Computed values

## Na2MnSiSe4 [P-4], neutral Si vacancy, 32-atom cell, from the pure elements
GGA-PBEsol results
formation enthalpy: 2.64 eV

## NNi3Pd [C2/m], neutral vacant nickel site (site 1 of 3), 30-atom supercell, referenced to the pure elements
r2SCAN meta-GGA results
formation enthalpy: 0.74 eV

## Al2S3 [C2/m], neutral vacant sulfur site (site 2 of 3), 60-site supercell, μ_Al at the Al-rich limit
DFT-LDA results
remark: doubtful: it includes the strain energy of another functional's geometry
formation enthalpy: 1.88 eV

## CaCoNiSi2 [I-4m2], neutral Ca vacancy, 25-atom cell, from the pure elements
GGA-PBEsol results
formation enthalpy: 3.54 eV

## Sb3Sn [Pmm2], neutral vacant tin site, 32-site supercell, μ_Sn at the Sn-rich limit
DFT-LDA results
remark: doubtful: it includes the strain energy of another functional's geometry
formation enthalpy: 1.24 eV

## Li3Ni2O6Sb [C2/m], neutral lithium antisite on the nickel site, 36-atom supercell, referenced to the pure elements
GGA-PBEsol results
formation enthalpy: -2.53 eV

## GaAlB2P4 [Pm], neutral Al-on-Ga antisite, 64-atom cell, from the pure elements
r2SCAN meta-GGA results
formation enthalpy: -0.28 eV

## Mg3Cd3S5Se [Pm], neutral Cd-on-Mg antisite (site 2 of 3), 24-atom cell, from the pure elements
SCAN results
remark: doubtful: it includes the strain energy of another functional's geometry
formation enthalpy: 1.75 eV